{"formula": "IrPd2In3", "sg": "Cmmm", "xc": "DFT-r2SCAN", "DOS at the Fermi level (SOC included) [per eV per atom]": 0.43}
{"formula": "SrEuCd2Sn2", "sg": "P3m1", "xc": "DFT-r2SCAN", "DOS at the Fermi level (SOC included) [per eV per atom]": 0.14}